{"formula": "hydrogen interstitial (H_i) in a-InGaZnO4 quenched at a rate of 3 K/ps", "xc": "DFT-HSE06", "remark": "a learned potential made the glass; not checked against measurements; the RPA puts such levels lower in energy; some of its traps are shallow in r2SCAN, and may ionise in a larger cell", "SD of the (+1/-1) CTL over sites [eV]": 0.18, "standard deviation of the (+1/-1) charge transition level over sites, after any downhill hop in each charge state [eV]": 0.18}
{"formula": "V_O in amorphous In-Ga-Zn-O (In:Ga:Zn = 1:3:2 at. ratio)", "xc": "DFT-HSE06", "remark": "a learned potential made the glass; not checked against measurements; the RPA puts such levels lower in energy", "SD of the (+2/0) CTL over sites [eV]": 0.36, "standard deviation of the (+2/0) charge transition level over sites, after any downhill hop in each charge state [eV]": 0.38, "σ of ε(+2/0) over sites, both charges on the same site [eV]": 0.37}